Compound	Symmetry	System	Method	Result
Ag3LaBa2O7	No. 47	-	PET-OMat-S (machine-learned potential)	V/N 16 Å^3/atom
PtNiSi2	Pmn21	+4.5% biaxial strain in the (010) plane, other dimensions held	MACE-MPA-0 (machine-learned potential)	energy relative to the unstrained structure 51.62 meV atom⁻¹; mean in-plane stress (negative in compression) 11.67 GPa